| Compound | Space group | Case | Functional | Remark | Ballistic conductance relative to the clean film along the same crystal direction |
|---|---|---|---|---|---|
| TaP (tantalum phosphide) | I4_1md | isolated 0.57 nm thick (001) slab, asymmetric slab of 4 atomic layers, ordered N adlayer (9 atoms/nm²) on the Ta-terminated top surface, 300 K, transport along the lower-conductivity in-plane <100> direction | RPBE on rescaled r2SCAN geometries | not checked against measurements; for the clean film: functionals differ widely on its moments | 0.986 |
| TiSi2 | Fddd | free-standing 0.87 nm thick (111) film, with a the shortest axis and c the longest, 14 atomic layers, both faces Si-terminated and cut 0.28 Å above the next Si layer, with 4.4 N atoms/nm² adsorbed in an ordered layer on the top face, 300 K, current along [10-1] | RPBE on rescaled r2SCAN geometries | not checked against measurements; for the clean film: partly reconstructed from the ideal cut | 0.881 |